Simulation summary

Compound  Space group  Method  Result
C4H14F4N2O2V  P-1  r²SCAN+rVV10  magnetic moment 0.04 μB/atom
monoclinic CuCa<sub>2</sub>TeO<sub>6</sub>  P2<sub>1</sub>/c, #14  r2SCAN  CBM effective mass 6.60 mₑ
cubic Sn<sub>2</sub>Sc<sub>6</sub>B  Fm-3m, #225  r2SCAN  Sc 3d partial density of states at the Fermi level per eV per Sc atom 0.78; Sn 5s partial density of states at the Fermi level per eV per Sn atom 0.004; Sn 5p partial density of states at the Fermi level per eV per Sn atom 0.11; B 2p partial density of states at the Fermi level per eV per B atom 0.068
Sc4GeSe3  Cmmm  r2SCAN  Sc–Ge nearest-neighbor distance 2.65 Å; Sc–Se nearest-neighbor distance 2.74 Å